First-principles data

| Crystal | System | Theory | Remark | Majority-channel Nb d-level centroid in the conduction band, E − E$_{VBM}$ [eV] | Bottom of the Nb d level in the majority-spin channel of the conduction band, relative to the valence band maximum [eV] | Upper edge of the majority-spin Nb d band in the conduction band, above the VBM [eV] | Majority-spin CB Nb d level occupation [%] | Localisation on the Nb atom of the majority-spin Nb d band in the conduction band [%] |
|---|---|---|---|---|---|---|---|---|
| rutile GeO$_{2}$ (P42/mnm) with Nb at 6.25% of the Ge positions and a dopant density of 2.2 × 10²¹ /cm³ | periodic charge-neutral doping, pristine r2SCAN lattice constants, SOC not included | DFT-r2SCAN | not checked against measurements | 4.11 | 3.78 | 4.35 | 0.0 | 72 |